First-principles data

| formula | symmetry | system | theory | remark | ΔEf [eV] |
|---|---|---|---|---|---|
| Zr₂Ga | P6₃/mmc | Zrᵢ (q = 0) defect, Ga-rich environment, 36 atoms per supercell | r²SCAN+SOC | doubtful: it includes the strain energy of another functional's geometry | 5.3 |
| AuCu₆In | P-6m2 | V_{Cu} (q = 0) defect (site 2 of 2), 24-site supercell, all Δμ = 0 relative to the elemental phases | r2SCAN | - | 0.7 |
| ZrIn₂Al | I4/mmm | Zr_{In} (q = 0) defect, 36-site supercell, all Δμ = 0 relative to the elemental phases | PBEsol | - | 0.7 |
| Ti₄PdS₈ | F-43m | V_{Ti} (q = 0) defect, 52-site supercell, all Δμ = 0 relative to the elemental phases | PBEsol | - | 5.4 |
| Sr₄PbO₅ | I4 | Sr_{Pb} (q = 0) defect, 40-site supercell, all Δμ = 0 relative to the elemental phases | HSE06 | - | -3.5 |
| La₆IrO₁₂ | R-3 | V_{O} (q = 0) defect (next to 4 La), 38-site supercell, all Δμ = 0 relative to the elemental phases | HSE06 | doubtful: it includes the strain energy of another functional's geometry | 1.9 |
| ordered In₀.₅Ga₀.₅P | R3m | In_{Ga} (q = 0) defect (site 2 of 4), 48-site supercell, all Δμ = 0 relative to the elemental phases | r2SCAN | - | 0.2 |
| Ba₄Ag₂Ga | R-3m | V_{Ag} (q = 0) defect, 28-site supercell, all Δμ = 0 relative to the elemental phases | r²SCAN+SOC | doubtful: it includes the strain energy of another functional's geometry | 0.6 |
| Ta₄Nb₃VC₈ | P2/m | neutral vanadium antisite on the Nb site (site 1 of 2), 32-site supercell, all Δμ = 0 relative to the elemental phases | PET-OMAD-S (machine-learned potential) | - | 0.6 |
| MgTi₄N₅ | Immm | V_{N} (q = 0) defect (site 2 of 3), 50-site supercell, all Δμ = 0 relative to the elemental phases | HSE06 | doubtful: it includes the strain energy of another functional's geometry | 3.0 |
| La₁₄YAl | P4/mmm | Al_{La} (q = 0) defect (site 1 of 5), 32-site supercell, all Δμ = 0 relative to the elemental phases | HSE06 | doubtful: it includes the strain energy of another functional's geometry | -0.7 |
| Sc₄HfN₄ | R-3m | V_{N} (q = 0) defect (next to 3 Hf and 3 Sc), 36-site supercell, all Δμ = 0 relative to the elemental phases | r²SCAN+SOC | doubtful: it includes the strain energy of another functional's geometry | 4.4 |
| Ti₂WNi | P4/mmm | Ni_{Ti} (q = 0) defect, 32-site supercell, all Δμ = 0 relative to the elemental phases | PBEsol | - | 0.9 |
| CoNiGe | Pmc2₁ | V_{Ni} (q = 0) defect (next to 4 Co, 5 Ge and 4 Ni), 24-site supercell, all Δμ = 0 relative to the elemental phases | SevenNet-l3i5 (machine-learned potential) | - | 0.7 |
| MgScPdNi | F-43m | V_{Mg} (q = 0) defect, 32-site supercell, all Δμ = 0 relative to the elemental phases | r²SCAN+rVV10 | - | 2.4 |
| AuCu₂InS₄ | I-42m | V_{Au} (q = 0) defect, 32-site supercell, all Δμ = 0 relative to the elemental phases | PET-OMAD-S (machine-learned potential) | - | 0.9 |
| Ta₂Sn₃Se₁₀ | P-1 | V_{Se} (q = 0) defect (site 2 of 5), 30-site supercell, all Δμ = 0 relative to the elemental phases | PET-MAD-S 1.6 (machine-learned potential) | doubtful: it includes the strain energy of another functional's geometry | 1.9 |
| Zr₄CoGa | P4/mcc | Zr_{Ga} (q = 0) defect, 24-site supercell, all Δμ = 0 relative to the elemental phases | PET-OMat-S (machine-learned potential) | - | 2.1 |
| Ga₃NAs₂ | Pmm2 | As_{Ga} (q = 0) defect (site 1 of 4), 24-site supercell, all Δμ = 0 relative to the elemental phases | PBEsol | - | 1.3 |
| Sr₃TaTi₂O₉ | P-3m1 | Sr_{Ti} (q = 0) defect, 45-site supercell, all Δμ = 0 relative to the elemental phases | PBEsol | - | 3.8 |
| hexagonal promethium oxide | - | V_{Pm} (q = 0) defect, Pm-rich environment, 30 atoms per supercell | SevenNet-l3i5 (machine-learned potential) | - | 12.1 |
| Y₃PdNiCuAl₃ | P3 | Niᵢ (q = 0) defect, 27-site supercell, all Δμ = 0 relative to the elemental phases | PET-OMat-S (machine-learned potential) | - | 0.8 |
| AlBN₂ | P-4m2 | V_{B} (q = 0) defect, 32-site supercell, all Δμ = 0 relative to the elemental phases | PBEsol | doubtful: the cell, or its vacuum, may be too small for this result | 6.6 |
| SrMg₆Al₂ | P4/mmm | V_{Al} (q = 0) defect, 72-site supercell, all Δμ = 0 relative to the elemental phases | OFR2 | doubtful: it includes the strain energy of another functional's geometry | 0.8 |
| Sc₃ZnO | P6₃/m | Nᵢ (q = 0) defect, 30-site supercell, all Δμ = 0 relative to the elemental phases | LDA | doubtful: it includes the strain energy of another functional's geometry | -3.3 |
| Nb3MoS7Se | R3m | neutral Nb vacancy (site 3 of 3), 36-atom cell, from the pure elements | r²SCAN+rVV10 | - | 6.2 |
| MgZrGa₆ | P4/mmm | V_{Zr} (q = 0) defect, 32-site supercell, all Δμ = 0 relative to the elemental phases | LDA | doubtful: it includes the strain energy of another functional's geometry | 2.6 |
| Ni6InSb | P-6m2 | neutral Sb-on-Ni antisite (site 1 of 2), 24-atom cell, from the pure elements | HSE06 | doubtful: it includes the strain energy of another functional's geometry | 1.0 |
| ordered Hg₀.₄Zn₀.₆S₀.₈Se₀.₂ | I-4m2 | Znᵢ (q = 0) defect, 30-site supercell, all Δμ = 0 relative to the elemental phases | r²SCAN+SOC | doubtful: it includes the strain energy of another functional's geometry | 1.6 |
| BaPdP | P2₁3 | Pd_{P} (q = 0) defect, 24-site supercell, all Δμ = 0 relative to the elemental phases | r2SCAN | - | 2.0 |
| TaNb₅As₂P₄ | P1 | V_{P} (q = 0) defect (site 3 of 4), 48-site supercell, all Δμ = 0 relative to the elemental phases | MACE-MPA-0+D3(BJ) (machine-learned potential) | - | 4.0 |
| MnPt₁₄Pd | P4/mmm | V_{Pt} (q = 0) defect (site 3 of 5), 32-site supercell, all Δμ = 0 relative to the elemental phases | PBEsol | - | 1.4 |